DFT results

formula  system  theory  remark  valence band maximum below the vacuum level [eV]
BiSbSe2Te  sheet  r2SCAN+D3(BJ)  -  5.8
bismuth sulfide Bi₂S₃  freestanding sheet, +6% uniaxial strain along a shortest lattice vector  PBE+D3  -  6.4
SnSb₂Te₄  freestanding sheet, -1% biaxial strain in its plane  GGA-PBEsol  -  4.7
SnBiSbTe4  sheet, +3% uniaxial strain in its plane, at right angles to a shortest lattice vector  GGA-PBE  -  5.1
ordered Sb₂S₁.₅Se₀.₅Te  freestanding sheet, +2.4% uniaxial strain in its plane, at right angles to a shortest lattice vector, other dimensions held  GGA-PBEsol  doubtful  5.2
CrSBr  freestanding sheet, +2.4% uniaxial strain in its plane, at right angles to a shortest lattice vector  HSE  -  7.1
GeSe  freestanding sheet, +0.75% uniaxial strain along a shortest lattice vector  HSE06@PBE  -  4.4
GeCrTe₃  freestanding sheet, +1.6% biaxial strain in its plane  LDA  -  5.3